r²SCAN+rVV10 gives Pt(111) (Fm-3m) on Al2O3(0001) (R-3c) a shortest distance across of 2.48 Å and an interface dipole of 1.56 eV.
r²SCAN+rVV10 predicts that Nb3Ge(111) (Pm-3n) on Ru(0001) (P6_3/mmc) has a work of separation of 4.36 J/m², a shortest distance across of 2.47 Å and a contact potential of -1.48 eV.
r²SCAN+rVV10 with HSE06 band edges predicts that a bilayer with SbI3 on top of antimonene has an electron barrier from the lower sheet into the upper of -0.596 eV.
r²SCAN+rVV10 with HSE06 band edges gives the La2TiO5(001) (Pnma)/CuGaSe2(110) (I-42d) heterointerface a valence offset (film less substrate) of -2.54 eV and a conduction offset (film less substrate) of 1.19 eV.
r²SCAN+rVV10 with HSE06 band edges gives the AgAlS2(101) (I-42d)/MgF2(110) (P4_2/mnm) heterointerface a valence offset (film less substrate) of 5.15 eV and a conduction offset (film less substrate) of -1.28 eV.
r²SCAN+rVV10 with HSE06 band edges gives the ThNiSn(110) (F-43m)/CuGaSe2(110) (I-42d) heterointerface a valence offset (film less substrate) of 0.639 eV and a conduction offset (film less substrate) of -0.493 eV.
r²SCAN+rVV10 gives Ta(110) (Im-3m) on LaRhO3(001) (Pnma) a shortest distance across of 2.02 Å and an interface dipole of 0.384 eV.
r²SCAN+rVV10 with HSE06 band edges gives P3121 Te(10-10) on P-62m SrAs(10-10) a valence offset (film less substrate) of 0.354 eV and a conduction offset (film less substrate) of 0.194 eV.
r²SCAN+rVV10 gives KNdTe2(0001) (R-3m) on Si(100) (Fd-3m), coincidence cell 3 a work of separation of 0.444 J/m², a shortest distance across of 2.79 Å and an interface dipole of -3.52 eV.
r²SCAN+rVV10 gives P63/mmc Zn(0001) on Fm-3m Na2S(111) (remark: this method failed a lab check: work of separation) a work of separation of 0.452 J/m².
r²SCAN+rVV10 with HSE06 band edges gives a bilayer with CdCl2 on top of arsenene an electron barrier from the lower sheet into the upper of 0.0193 eV.
r²SCAN+rVV10 with HSE06 band edges gives the Sb2Te3(0001) (R-3m)/Rb2HgO2(110) (I4/mmm) heterointerface a valence offset (film less substrate) of 0.764 eV and a conduction offset (film less substrate) of -2.42 eV.
r²SCAN+rVV10 gives In(110) (I4/mmm) on Hf5Si3(10-10) (P6_3/mcm), coincidence cell 2 a work of separation of 2.69 J/m², a shortest distance across of 2.68 Å and a contact potential of 0.236 eV.
HSE06 + SOC predicts that the junction between MgS1−xSex (x = 0.8125) and InAs1−xPx (x = 0.375) on InAs0.625P0.375(110) has a hole barrier from the first layer into the second of -1.66 eV, a calculated first layer's gap of 3.36 eV and a calculated second layer's gap of 0.673 eV.
r²SCAN+rVV10 with HSE06 band edges gives a Ca(111) (Fm-3m)/RuSi(100) (P2_13) stack (remark: this method failed a lab check: a barrier's change between two metals on one substrate) an electron barrier of 0.432 eV and a hole barrier of 0.264 eV.
r²SCAN+rVV10 gives SrO(100) (Fm-3m) on TbN(100) (Fm-3m), coincidence cell 2 a work of separation of 0.560 J/m², a shortest distance across of 2.33 Å and an interface dipole of -1.27 eV.